DFT results

| Crystal | Symmetry | Functional | Result |
|---|---|---|---|
| Sr4IrO6 | R-3c, No. 167 | r2SCAN+rVV10, with faces that a learned potential relaxed and DFT didn't | formation energy of a 5 nm particle, from slabs that a learned potential relaxed and DFT didn't -2.427 eV per atom |
| ZnSnSiO5 | P21/m | HSE06 hybrid DFT | net magnetic moment 0.0 μB per atom |